Calculated properties

FeGa (space group R-3m), (02-21) surface by DFT (r2SCAN) → surface energy σ 1.60 J m⁻²
(01-12) CaBe2(NH3)2F6 surface (space group P-3) by r2SCAN+rVV10 → surface energy σ 0.46 J m⁻²
Sc4Zr9S24 (space group P-31m), (10-10) surface by r2SCAN+rVV10 → surface energy σ 0.91 J m⁻²
(1 0 0) Ag2SnSe2S surface (space group Cmc2_1) by r2SCAN+rVV10 → surface energy σ 0.25 J m⁻²
(1 0 2) Cu2Al2O5 surface (space group Pna2_1) by r2SCAN+U (remark: may be polar) → surface energy σ 1.44 J m⁻²
(0 1 1) K3HgInTeS3 surface (space group P2_1/c) by DFT (r2SCAN) → surface energy σ 0.20 J m⁻²
(11-20) WAlGe surface (space group P3_212) by DFT (r2SCAN) → surface energy σ 2.08 J m⁻²
(1 0 0) ScTaO4 surface (space group I4_1md) by DFT (r2SCAN) → surface energy σ 0.92 J m⁻²
(2 1 1) Y2Ir surface (space group Fm-3m) by DFT (r2SCAN) → surface energy σ 1.10 J m⁻²
TbNiIn (space group P-62m), (11-21) surface, no spin by DFT (r2SCAN) → surface energy σ 1.20 J m⁻²
(11-20) BaLaGaHfO6 surface (space group R3) by DFT (r2SCAN) → surface energy σ 1.24 J m⁻²
(1 0 0) Li2InGaTe4 surface (space group I-4) by r2SCAN+rVV10 → surface energy σ 0.54 J m⁻²
(1 2 0) orthorhombic BeSiN2 surface (space group Pna2_1) by DFT (r2SCAN) → surface energy σ 2.52 J m⁻²
(1 1 1) Hf2Ni surface (space group I4/mcm), no spin by DFT (r2SCAN) → surface energy σ 2.14 J m⁻²
Hf3TaWSi3N (space group P-31m), (2-1-12) surface by DFT (r2SCAN) → surface energy σ 2.24 J m⁻²
(1 1 6) TiPd4Zn3 surface (space group I4/mmm) by DFT (r2SCAN) → surface energy σ 1.59 J m⁻²